Simulation summary

| Compound | Symmetry | System | Functional | Local magnetic moment on the Ni atom in charge state +4, within its PAW sphere [μB] |
|---|---|---|---|---|
| anatase TiO2 | I41/amd | Ni on Ti's site | r2SCAN | 1.43 |